{"formula": "Zr₂AgZn₆", "sg": "P6/mmm", "case": "neutral zirconium on the zinc site (ZrZn), 27-atom cell", "xc": "optB88-vdW", "D(E) averaged from about 0.4 eV below to about 0.4 eV above EF [states/eV per atom]": 0.550}
{"formula": "NiAgF2", "sg": "R-3m", "case": "(11-20) surface, 8.7 Å film", "xc": "HISS", "magnetic moment per atom [μ_B/atom]": 0.49}
{"formula": "(112̄0)-oriented CaNi₂Ga surface", "sg": "P6₃/mmc", "case": "10.2 Å film", "xc": "r2SCAN meta-GGA", "mean nearest-neighbour (NN) spacing [angstrom]": 2.466, "film thickness measured between the outermost atomic centers [angstrom]": 8.215, "minimum interatomic distance [angstrom]": 2.338}
{"formula": "(101̄0)-oriented Sc₄RhPd₂Ag surface", "sg": "R3̄m", "case": "6.7 Å film", "xc": "r2SCAN meta-GGA", "mean nearest-neighbour (NN) spacing [angstrom]": 2.677, "film thickness measured between the outermost atomic centers [angstrom]": 5.503, "minimum interatomic distance [angstrom]": 2.575}
{"formula": "HfTiTe₄", "sg": "P2/m", "case": "nanosheet, 2 layers", "xc": "r2SCAN+D3(BJ)", "cleavage energy Ecl [J/m2]": 0.40}
{"formula": "BaAu2Si", "sg": "I41/amd", "case": "(110) surface, 9.4 Å film", "xc": "r2SCAN meta-GGA", "mean nearest-neighbour (NN) spacing [angstrom]": 2.644, "film thickness measured between the outermost atomic centers [angstrom]": 7.448, "minimum interatomic distance [angstrom]": 2.380}
{"formula": "Nb₆WIr", "sg": "Amm2", "case": "tin dopant on a niobium site (SnNb) (site 1 of 4), 1 in 24", "xc": "OFR2", "D(E) averaged from about 0.4 eV below to about 0.4 eV above EF [states/eV per atom]": 0.683}
{"formula": "SnCdHg₂Se₄", "sg": "I4̄2m", "xc": "PET-MAD-S 1.6 (machine-learned potential)", "mean atomic volume [Å^3/atom]": 31.5}